Calculated properties

At the SG4 level, Cd5Ge2La8Mg (space group I4/mmm) shows an average DOS within approximately ±0.4 eV of the Fermi level of 0.966 states/eV per atom and an energy of mixing ΔE_mix (reference states: Mg3La4Ge and Cd3La4Ge, both in space group P4/mmm) of 1.687 meV atom⁻¹.
According to hybrid DFT (HSE06), neutral Sb on the As site (SbAs) (site 1 of 2) in As2Ga4PSb (space group Pm) (32-site supercell, all Δμ = 0 relative to the elemental phases) (remark: doubtful: it includes the strain energy of another functional's geometry) has a ΔEf of 0.63 eV.
In the lab, undoped BaO3Sn (Pm-3m) shows a band gap of 3.0 eV. At the hybrid DFT (HSE06) level, an Y-on-Sn substitution (YSn) in cubic BaO3Sn (space group Pm-3m) (1 out of 8) (remark: doubtful: the moment doesn't fit the electron count, so bands are partly filled on this k-mesh) shows a calculated widest DOS gap near the Fermi level EF of 3.261 eV, a calculated ε(lowest unoccupied) − ε(highest occupied) of 0.000 eV, a total spin magnetic moment of the cell of 0.501 μB and a largest local spin magnetic moment μ_spin of 0.056 μB.
At the TASK level, pyrochlore O7Pb2Ta2 shows a calculated bandgap of 2.18 eV.
At the hybrid DFT (HSE06) level, a Zr-on-Sc substitution (ZrSc) (next to 1 C, 1 N and 4 O) in CNO2Sc4 (space group I4/mmm) (1 out of 16) shows an average DOS within approximately ±0.4 eV of the Fermi level of 0.169 states/eV per atom.
At the DFT-PBEsol level, a neutral Hf vacancy (VHf) (8-fold site) in Ga3Hf5 (space group P6_3/mcm) (Ga-rich environment, 32 atoms per supercell) shows a ΔEf of 1.95 eV.
At the DFT-PBEsol level, the (110) surface of TiVO4 (space group Pmma) (4.0 Å film) shows an average DOS within approximately ±0.2 eV of the Fermi level of 0.301 states/eV per atom, a spin polarization ratio near the Fermi energy of 63.58 % and a largest local spin magnetic moment μ_spin of 0.734 μB.
According to DFT (r2SCAN), a Se-on-N substitution (SeN) (next to 1 As) in AsMg2N3 (space group Cmc2_1) (1 out of 24) has a calculated widest DOS gap near the Fermi level EF of 1.598 eV and a calculated ε(lowest unoccupied) − ε(highest occupied) of 0.743 eV.
At the HSE03 level, H substituting for O (3-fold site) in a sheet of PdSeO3 (1 in 18) shows a calculated widest DOS gap near the Fermi level EF of 1.050 eV, a calculated ε(lowest unoccupied) − ε(highest occupied) of 1.050 eV, a total spin magnetic moment of the cell of 1 μB and a largest local spin magnetic moment μ_spin of 0.365 μB.
According to HSE12, MgZnSSe (space group Pm) has a calculated widest DOS gap near the Fermi level EF of 3.395 eV and a calculated ε(lowest unoccupied) − ε(highest occupied) of 3.395 eV.
According to RS-DDH, neutral As on the P site (AsP) (site 2 of 7) in AlAsIn7P7 (space group Pm) (32-atom host supercell) has a calculated widest DOS gap near the Fermi level EF of 1.220 eV and a calculated ε(lowest unoccupied) − ε(highest occupied) of 1.220 eV.
At the HISS level, a slab model of the (010) surface of CaGa2Pt (approximately 10 Å thick) shows an E_vac − EF of 2.80 eV.